First-principles data

ZrPtGe (No. 216), -3% uniaxial strain along [110], other dimensions held by PBEsol (remark: without LO-TO splitting) → top optical phonon 229 cm⁻¹